Calculated properties

Task: estimate the GGA-PBEsol result for neutral H_i in tetragonal Hf4PdCu [P4/mmm, tetragonal] (54 atoms per supercell, pure elements as reference).
Answer: E_form -0.68 eV

Q: What does GGA-PBEsol give for neutral V_Ca in orthorhombic CaAuAl [Pnma, orthorhombic] (24 atoms per supercell, pure elements as reference)?
A: The E_form is 2.53 eV.

Q: What does r2SCAN+SOC give for neutral V_Al (9-fold site) in tetragonal BaAuAl6 [P4/mmm, tetragonal] (32 atoms per supercell, pure elements as reference)?
A: The E_form is 1.58 eV.

Q: What does r²SCAN give for neutral V_Zr (11-fold site) in orthorhombic Zr3Ti4As4 [Immm, orthorhombic] (33 atoms per supercell, pure elements as reference)?
A: The E_form is 2.54 eV.

Task: estimate the PET-MAD-S 1.6+D3(BJ) (machine-learned potential) result for neutral P_Ru in cubic ThRu4P12 [Im-3, cubic] (34 atoms per supercell, pure elements as reference).
Answer: E_form 3.45 eV

Q: What does r2SCAN+SOC give for a neutral Ir vacancy (site 2 of 3) in V2Ru3Ir3 [Pm] (32-atom cell, from the pure elements) (remark: doubtful: it includes the strain energy of another functional's geometry)?
A: The E_form is 3.17 eV.

Q: What does r²SCAN give for neutral V_Ga in triclinic Mg5Rh4Ga2 [P-1, triclinic] (33 atoms per supercell, pure elements as reference)?
A: The E_form is 2.77 eV.

Task: estimate the vdW-DF2 result for a neutral Ga vacancy (next to 6 Cu, 7 Ga and 1 Sc) in ScCu5Ga7 [C2] (26-atom cell, from the pure elements) (remark: doubtful: it includes the strain energy of another functional's geometry).
Answer: E_form -0.03 eV

Q: What does r2SCAN+SOC give for neutral Th_In in tetragonal Th2Pd2In [P4/mbm, tetragonal] (30 atoms per supercell, pure elements as reference) (remark: doubtful: it includes the strain energy of another functional's geometry)?
A: The E_form is 1.78 eV.

Q: What does rev-vdW-DF2 give for a neutral Pt-on-Pd antisite in MgTiPtPd [F-43m] (32-atom cell, from the pure elements) (remark: doubtful: it includes the strain energy of another functional's geometry)?
A: The E_form is -0.43 eV.

Q: What does r²SCAN give for a neutral In vacancy in Ni6In2N [Fm-3m] (36-atom cell, from the pure elements)?
A: The E_form is 1.98 eV.

Q: What does PET-MAD-S 1.6 (machine-learned potential) give for neutral V_Rh in tetragonal ScRh2NiB [P4/mmm, tetragonal] (30 atoms per supercell, pure elements as reference)?
A: The E_form is 1.51 eV.